DFT results

When an In atom (bonded to 6 O; 2.62 Å from the defect) at interstitial H (charge +1; as a hydroxyl; nearest metals Zn at 2.3 Å, Zn at 2.4 Å, In at 2.6 Å, In at 2.6 Å and In at 2.8 Å) in a-InGaZnO (In:Ga:Zn = 3:1:2) is calculated with HSE06 on r2SCAN geometries (remark: such values missed their lab check, which had only other elements; a learned potential made the glass), the indium-115 quadrupolar coupling C_Q is 249 MHz.
When an In atom (bonded to 5 O; 3.48 Å from the defect) at interstitial H (charge -1; as H on metal; nearest metals Ga at 1.8 Å, Zn at 1.8 Å, Zn at 2.0 Å, Ga at 2.7 Å and In at 3.5 Å) in amorphous InGaZnO4 (cooled at 270 K/ps) is calculated with LAK on r2SCAN geometries (remark: such values missed their lab check, which had only other elements; a learned potential made the glass; usually not the lowest form at this charge), the indium-115 quadrupolar coupling C_Q is -189 MHz.
When an In atom (neighbours O at 2.10, 2.14, 2.18 and 2.27 Å; H at 1.90 Å; nearest metal In at 3.27 Å; 1.9 Å from the defect) at an O vacancy holding one H (charge +1; as H on metal; the missing O was bonded to 3 In; nearest metals In at 2.1 Å, In at 2.2 Å, In at 2.3 Å, In at 3.5 Å and In at 3.8 Å) in a-InGaZnO (In:Ga:Zn = 10:1:1) is calculated with DFT-r2SCAN (remark: such values missed their lab check, which had only other elements; a learned potential made the glass), the indium-115 quadrupolar coupling C_Q is 119 MHz and the EFG tensor asymmetry is 0.57.
When an In atom (bonded to 5 O; 2.82 Å from the defect) at an O vacancy holding one H (charge -1; as H on metal; the missing O was bonded to 3 In; nearest metals In at 1.4 Å, In at 1.9 Å, In at 2.3 Å, In at 3.1 Å and In at 3.8 Å) in amorphous In2O3 is calculated with DFT-r2SCAN (remark: such values missed their lab check, which had only other elements; a learned potential made the glass; metals trap two of the electrons, and in HSE06 such forms are almost never as stable as charge +1), the indium-115 quadrupolar coupling C_Q is 257 MHz and the EFG tensor asymmetry is 0.05.
We ran r2SCAN with semicore states on an In atom (bonded to 5 O at 2.00 to 2.22 Å) in amorphous In-Ga-Zn oxide (In:Ga:Zn = 2:2:1) (defect-free, quenched sample 1) (remark: such values missed their lab check, which had only other elements; a learned potential made the glass) and found that its indium-115 quadrupolar coupling C_Q is 257 MHz.
We ran DFT-r2SCAN on an In atom (bonded to 5 O; to 6 O without the defect; 2.53 Å from the defect) at an O vacancy (charge +2; the missing O was bonded to 4 In; nearest metals In at 1.7 Å, In at 2.1 Å, In at 2.3 Å, In at 2.5 Å and Zn at 3.2 Å) in a-InGaZnO (In:Ga:Zn = 5:1:6) (remark: such values missed their lab check, which had only other elements; a learned potential made the glass; includes a lasting rearrangement of the glass) and found that its indium-115 quadrupolar coupling C_Q is -96 MHz and its EFG tensor asymmetry is 0.86.
When an In atom (with a share of the trapped electrons; neighbours O at 2.12, 2.20, 2.21, 2.23 and 2.29 Å; nearest metal In at 2.81 Å; 2.09 Å from the defect) at an O vacancy (charge 0; the missing O was bonded to 3 In; nearest metals In at 1.5 Å, In at 2.1 Å, In at 2.5 Å, Zn at 2.8 Å and Zn at 3.3 Å) in a-InGaZnO (In:Ga:Zn = 4:2:3) is calculated with DFT-r2SCAN (remark: such values missed their lab check, which had only other elements; a learned potential made the glass; the sign means little, as η is near 1), the indium-115 quadrupolar coupling C_Q is -85 MHz and the EFG tensor asymmetry is 0.87.
When an In atom (bonded to 5 O; to 6 O without the defect; 2.70 Å from the defect) at an O vacancy (charge +2; the missing O was bonded to 3 In and 1 Zn; nearest metals Zn at 2.5 Å, In at 2.6 Å, In at 2.7 Å, In at 2.7 Å and In at 3.0 Å) in amorphous In-Zn oxide (In:Zn = 5:1) is calculated with LAK on r2SCAN geometries (remark: such values missed their lab check, which had only other elements; a learned potential made the glass), the indium-115 quadrupolar coupling C_Q is -206 MHz.